- TiAlN2 (001) [rock salt (100)] on CuAu3 (100): r2SCAN+rVV10 ideal work of separation 2.84 J/m^2, closest atomic contact across the interface 2.37 Å, ΔΦ (TiAlN2 relative to CuAu3) -2.90 eV
- Ibam Ba2ZnAs2(010) on P42/mnm MnF2(110): r2SCAN+rVV10 ideal work of separation 0.826 J/m^2, closest atomic contact across the interface 2.79 Å, dipole potential step across the interface -1.33 eV
- KZnF3 (110) on Ge (110), coincidence cell 2: r2SCAN+rVV10 ideal work of separation 0.921 J/m^2, closest atomic contact across the interface 1.84 Å, dipole potential step across the interface -0.228 eV
- Fm-3m NbN(100) on Pm-3m PrCd(100): r2SCAN+rVV10 ideal work of separation 1.95 J/m^2, closest atomic contact across the interface 2.50 Å, ΔΦ (NbN relative to PrCd) 0.393 eV